At the PBEsol level, Ti2Co3Ge in P63/mmc (remark: without LO-TO splitting) shows a highest Γ-point phonon frequency of 396 cm^-1.